DFT results

Sc3C2Cl (P-3m1) / r2SCAN meta-GGA / formation energy: -1.24 eV/atom
ordered Hf$_{0.5}$Zr$_{0.5}$O$_2$ (#115), +3% [001]/[110] shear strain / DFT (PBEsol) / mean distance to the nearest neighbour: 2.064 Å / shortest distance from Zr to its first shell of neighbours: 2.070 Å / longest distance from Zr to its first shell of neighbours: 2.073 Å
TlBi (#221) / DFT-LDA / volume: 29.1 Å³/atom
NbVNi$_6$ (#12), -1% [001] uniaxial strain / DFT (PBEsol) / longest distance from Nb to its first shell of neighbours: 2.557 Å / mean transverse strain: 0.391 %
CoPdNi$_2$ (#25), +1.2% equibiaxial strain in (010) / DFT (PBE) / density of states within about 0.2 eV of the Fermi level: 1.415 states/eV per atom / mean Fermi velocity: 2.096 10⁵ m/s / spin polarisation near the Fermi level: -79.13 % / largest spin moment on one atom: 1.817 μB
CdZn$_3$STe$_3$ (#6), +1% equibiaxial strain in (001) / HSE06@PBE / computed smallest direct gap: 1.511 eV
TaCo$_2$ (#227), -0.5% equibiaxial strain in (111) / DFT-LDA / density of states within about 0.2 eV of the Fermi level: 1.458 states/eV per atom / spin polarisation near the Fermi level: -9.46 % / largest spin moment on one atom: 0.213 μB
AuBiV$_2$O$_6$ (#25) / DFT (PBEsol) / density of states within about 0.2 eV of the Fermi level: 0.394 states/eV per atom / spin polarisation near the Fermi level: 45.55 % / largest spin moment on one atom: 0.658 μB
fluorite-type PtGa$_2$ (#225), +1.6% equibiaxial strain in (001) / SevenNet-0 (machine-learned potential) (remark: without LO-TO splitting) / highest zone-center phonon: 151 cm-1
Sr2ZrSnO6 (I4/m) / PW91 (remark: doubtful) / hole mass (harmonic mean over directions): 2.309 m_e
MnFeCo$_3$Ni$_3$ (#99) / MEAM (force field) (remark: without LO-TO splitting) / highest zone-center phonon: 292 cm-1
AlGaZnO$_4$ (#160) / DFT (PBE) / volume: 10.7 Å³/atom
AlBP$_2$ (#115) / r2SCAN0 / computed band gap: 2.15 eV
Ba$_3$HfTi$_2$O$_9$ (#25), -1.6% [010] uniaxial strain / DFT (PBE) (remark: doubtful) / hole mass (harmonic mean over directions): 1.348 m_e
ordered Ge$_{0.25}$Si$_{0.75}$O$_2$ (#71) / MACE-MPA-0 (machine-learned potential) / formation energy: -2.52 eV/atom
rock-salt InTe, P = 3 GPa / DFT (PBE) / density of states within about 0.2 eV of the Fermi level: 0.460 states/eV per atom